compound & space group & system & method & calculated band gap [eV] & experiment \\
\hline
In2AlP2Sb & Imm2 & - & PBEsol0 & 1.5 & - \\
L10 PtZn & P4/mmm, no. 123 & pressurized to 6 GPa & MS2 & 0.0 & - \\
Sc2AlN3 & P-3m1 & -0.8% uniaxial strain along [0001] & PBE & 0.4 & - \\
rhombohedral Mo2 N1 & R-3m, no. 166 & - & r2SCAN & 0.0 & Mo2 N1 (phase not stated): band gap 0 eV (a metal, no gap) \\